Simulation summary

## pristine surface of amorphous InGaZnO4, F atom (bonded to Mo, and to Zn of the surface) of intact adsorbed MoF6, surface concentration Γ = 0.86 nm⁻²
r2SCAN on r2SCAN+rVV10 geometries results
remark: one small patch, and a learned potential made the glass; partly dissociated, with a bond stretched by over 18%; a bond of the surface opens
Q_Bader of F (ground state): -0.65 e
Bader charge of F with the core hole (hole charge included): 0.01 e
increase in the adsorbate's Bader electron population with the core hole (an overestimate of the charge transfer): 0.22

## CH2N adsorbed on Ir(111)
r2SCAN+rVV10//rev-vdW-DF2 results
remark: the same calculation in rev-vdW-DF2 missed its lab check
formation energy taking CH4(g), NH3(g) and H2(g) as reference states: 1.06 eV